DFT results

Calculations on tetragonal Hf4TaN5 (I4/mmm, #139) with PET-MAD-S 1.6 (machine-learned potential) yield a Hill-averaged shear modulus G_H of 109.8 GPa, a polycrystalline Young's modulus (Hill) of 285.6 GPa, an elastic stiffness constant C11 of 397.1 GPa, an elastic stiffness constant C12 of 231.8 GPa, an elastic stiffness constant C13 of 101.4 GPa and an elastic stiffness constant C33 of 485.9 GPa.

With PET-OMat-S+D3(BJ) (machine-learned potential), we obtain for trigonal ordered InTe0.5Se0.25S0.25 (P3m1, #156) a Hill-averaged shear modulus G_H of 12.75 GPa, a polycrystalline Young's modulus (Hill) of 33.04 GPa, an elastic stiffness constant C11 of 56.45 GPa, an elastic stiffness constant C12 of 21.00 GPa, an elastic stiffness constant C13 of 13.31 GPa and an elastic stiffness constant C33 of 39.97 GPa.

Calculations on rhombohedral ordered ScIn0.5Ga0.5O3 (R3, #146) with MACE-MPA-0 (machine-learned potential) yield a Hill-averaged shear modulus G_H of 70.91 GPa, a polycrystalline Young's modulus (Hill) of 185.6 GPa, an elastic stiffness constant C11 of 281.4 GPa, an elastic stiffness constant C12 of 132.0 GPa, an elastic stiffness constant C13 of 101.1 GPa and an elastic stiffness constant C33 of 237.8 GPa.

Calculations on tetragonal TiCo2Al (P4/mmm, #123) with MACE-MPA-0 (machine-learned potential) yield a Hill-averaged shear modulus G_H of 80.00 GPa, a polycrystalline Young's modulus (Hill) of 209.0 GPa, an elastic stiffness constant C11 of 304.6 GPa, an elastic stiffness constant C12 of 103.2 GPa, an elastic stiffness constant C13 of 148.5 GPa and an elastic stiffness constant C33 of 215.1 GPa.

With PBE+D3(BJ), we obtain for ZrSnS4 (P-3m1) a Hill-averaged shear modulus G_H of 25.35 GPa, a polycrystalline Young's modulus (Hill) of 62.19 GPa, an elastic stiffness constant C11 of 132.8 GPa, an elastic stiffness constant C12 of 30.42 GPa and an elastic stiffness constant C13 of 10.81 GPa.

With DFT-LDA, we obtain for cubic aluminium antimonide (F-43m, #216) a Hill-averaged shear modulus G_H of 32.23 GPa, a polycrystalline Young's modulus (Hill) of 81.24 GPa, an elastic stiffness constant C11 of 86.77 GPa, an elastic stiffness constant C12 of 41.38 GPa and an elastic stiffness constant C44 of 40.77 GPa. Measurements on it find a shear modulus of 33 GPa (polycrystal, 298 K), a Young's modulus of 79.4 GPa (zincblende, isotropic polycrystal average), a C11 of 89.4 GPa (cubic ZnS structure), a C12 of 44.2 GPa (ZnS type, single crystal, adiabatic) and a C44 of 41 GPa.

Calculations on rhombohedral Fe2Co4CdSi (R-3m, #166) with PET-OMat-S (machine-learned potential) yield a Hill-averaged shear modulus G_H of 73.15 GPa, a polycrystalline Young's modulus (Hill) of 193.2 GPa, an elastic stiffness constant C11 of 306.7 GPa, an elastic stiffness constant C12 of 126.9 GPa, an elastic stiffness constant C13 of 117.7 GPa and an elastic stiffness constant C33 of 276.3 GPa.

With PET-OMat-S (machine-learned potential), we obtain for MnCdTe2 (P-3m1) a Hill-averaged shear modulus G_H of 10.29 GPa, a polycrystalline Young's modulus (Hill) of 28.78 GPa, an elastic stiffness constant C11 of 64.91 GPa, an elastic stiffness constant C12 of 38.39 GPa, an elastic stiffness constant C13 of 37.83 GPa and an elastic stiffness constant C33 of 69.09 GPa.

With r2SCAN+D3(BJ), we obtain for HfTe2 (Pa-3) a Hill-averaged shear modulus G_H of 31.87 GPa, a polycrystalline Young's modulus (Hill) of 83.48 GPa, a relative energy (octahedral 1T polymorph taken as zero) of 305.7 meV/atom, an isotropic Poisson ratio (VRH) of 0.310, a longitudinal sound speed in the polycrystalline material of 3.756 km/s and a S-wave velocity of the polycrystalline material of 1.972 km/s.

With DFT-LDA, we obtain for trigonal Cd2ZnS3 (P3m1, #156) a Hill-averaged shear modulus G_H of 21.94 GPa, a polycrystalline Young's modulus (Hill) of 59.51 GPa, an elastic stiffness constant C11 of 100.4 GPa, an elastic stiffness constant C12 of 51.00 GPa and an elastic stiffness constant C13 of 49.38 GPa.

With DFT (PBE), we obtain for cubic LaPd3Se4 (Pm-3n, #223) (remark: doubtful) a Hill-averaged shear modulus G_H of 24.86 GPa, a polycrystalline Young's modulus (Hill) of 67.93 GPa, an elastic stiffness constant C11 of 120.8 GPa, an elastic stiffness constant C12 of 66.80 GPa, an elastic stiffness constant C44 of 23.52 GPa and an isotropic Poisson ratio (VRH) of 0.366.

With SevenNet-0 (machine-learned potential), we obtain for rhombohedral Ti4NbN5 (R-3m, #166) a Hill-averaged shear modulus G_H of 118.8 GPa, a polycrystalline Young's modulus (Hill) of 311.8 GPa, an elastic stiffness constant C11 of 435.6 GPa, an elastic stiffness constant C12 of 178.4 GPa, an elastic stiffness constant C13 of 225.2 GPa and an elastic stiffness constant C33 of 363.8 GPa.

Calculations on rhombohedral CuSbOS (R3m, #160) with SevenNet-0 (machine-learned potential) yield a Hill-averaged shear modulus G_H of 8.28 GPa, a polycrystalline Young's modulus (Hill) of 23.52 GPa, an elastic stiffness constant C11 of 132.2 GPa, an elastic stiffness constant C12 of 123.2 GPa, an elastic stiffness constant C13 of 8.41 GPa and an elastic stiffness constant C33 of 40.51 GPa.

Calculations on orthorhombic TaMo (Cmmm, #65) with MACE-MPA-0 (machine-learned potential) yield a Hill-averaged shear modulus G_H of 83.33 GPa, a polycrystalline Young's modulus (Hill) of 225.5 GPa, an isotropic Poisson ratio (VRH) of 0.353, a longitudinal sound speed in the polycrystalline material of 5.184 km/s, a S-wave velocity of the polycrystalline material of 2.468 km/s and a Debye temperature from elastic constants of 322.7 K.

With SevenNet-l3i5 (machine-learned potential), we obtain for rhombohedral TlScSSe (R3m, #160) a Hill-averaged shear modulus G_H of 22.48 GPa, a polycrystalline Young's modulus (Hill) of 57.45 GPa, an elastic stiffness constant C11 of 79.06 GPa, an elastic stiffness constant C12 of 24.76 GPa, an elastic stiffness constant C13 of 27.44 GPa and an elastic stiffness constant C33 of 70.51 GPa.

Calculations on Pt2AgZn (P4/mmm) with PET-OMat-S (machine-learned potential) yield a Hill-averaged shear modulus G_H of 47.22 GPa, a polycrystalline Young's modulus (Hill) of 128.9 GPa, an elastic stiffness constant C11 of 249.2 GPa, an elastic stiffness constant C12 of 90.82 GPa, an elastic stiffness constant C13 of 143.6 GPa and an elastic stiffness constant C33 of 184.7 GPa.

With PET-MAD-S 1.6 (machine-learned potential), we obtain for orthorhombic Ca2PbSn5 (Pmmm, #47) a Hill-averaged shear modulus G_H of 14.94 GPa, a polycrystalline Young's modulus (Hill) of 40.27 GPa, an isotropic Poisson ratio (VRH) of 0.348, a longitudinal sound speed in the polycrystalline material of 3.083 km/s, a S-wave velocity of the polycrystalline material of 1.489 km/s and a Debye temperature from elastic constants of 165.8 K.

Calculations on cubic ordered Sr0.5Ca0.5RuO3 (Fm-3m, #225) with PET-OMat-S (machine-learned potential) yield a Hill-averaged shear modulus G_H of 54.62 GPa, a polycrystalline Young's modulus (Hill) of 146.6 GPa, an elastic stiffness constant C11 of 242.6 GPa, an elastic stiffness constant C12 of 110.1 GPa, an elastic stiffness constant C44 of 47.98 GPa and an isotropic Poisson ratio (VRH) of 0.342.

Calculations on PbSnSSe (R3m) with optB88-vdW yield a Hill-averaged shear modulus G_H of 18.18 GPa, a polycrystalline Young's modulus (Hill) of 46.73 GPa, an elastic stiffness constant C11 of 78.05 GPa, an elastic stiffness constant C12 of 23.39 GPa, an elastic stiffness constant C13 of 24.65 GPa and an elastic stiffness constant C33 of 40.83 GPa.

With Stillinger-Weber (force field), we obtain for Hg4ZnS5 (I-4m2) a Hill-averaged shear modulus G_H of 21.81 GPa, a polycrystalline Young's modulus (Hill) of 59.44 GPa, an elastic stiffness constant C11 of 112.2 GPa, an elastic stiffness constant C12 of 48.00 GPa, an elastic stiffness constant C13 of 58.37 GPa and an elastic stiffness constant C33 of 94.96 GPa.

Calculations on PbSnSTe (C2/m) with PET-MAD-S 1.6 (machine-learned potential) yield a Hill-averaged shear modulus G_H of 24.30 GPa, a polycrystalline Young's modulus (Hill) of 61.73 GPa, an isotropic Poisson ratio (VRH) of 0.270, a longitudinal sound speed in the polycrystalline material of 3.367 km/s, a S-wave velocity of the polycrystalline material of 1.891 km/s and a Debye temperature from elastic constants of 202.4 K.

With GFN1-xTB (tight binding), we obtain for diamond cubic elemental silicon (Fd-3m, #227) (at 3 GPa) a Hill-averaged shear modulus G_H of 48.10 GPa, a polycrystalline Young's modulus (Hill) of 125.0 GPa, an elastic stiffness constant C11 of 149.4 GPa, an elastic stiffness constant C12 of 80.62 GPa, an elastic stiffness constant C44 of 60.21 GPa and an isotropic Poisson ratio (VRH) of 0.299. Experiment gives Si (Fd-3m) a shear modulus of 66.6 GPa (isotropic aggregate from single-crystal data). Experiment gives Si (Fd-3m) at ambient pressure a Young's modulus of 179 GPa (single crystal, 298 K, whisker), a C11 of 167.4 GPa (single crystal, 298 K) and a Poisson's ratio of 0.22 (298 K). Experiment gives Si (diamond, Fd-3m) at ambient pressure a C12 of 63.9 GPa (single crystal, pure) and a C44 of 79.6 GPa (single crystal, pure).

Calculations on monoclinic PtNi7Ge7Si (Cm, #8) with SevenNet-0 (machine-learned potential) yield a Hill-averaged shear modulus G_H of 29.03 GPa, a polycrystalline Young's modulus (Hill) of 81.38 GPa, an isotropic Poisson ratio (VRH) of 0.402, a longitudinal sound speed in the polycrystalline material of 4.545 km/s, a S-wave velocity of the polycrystalline material of 1.841 km/s and a Debye temperature from elastic constants of 258.5 K.

Calculations on vacancy-ordered double perovskite Rb2TiCl6 (Fm-3m) with DFT (PBEsol) yield a Hill-averaged shear modulus G_H of 7.46 GPa, a polycrystalline Young's modulus (Hill) of 18.99 GPa, an elastic stiffness constant C11 of 21.00 GPa, an elastic stiffness constant C12 of 10.35 GPa and an elastic stiffness constant C44 of 9.36 GPa.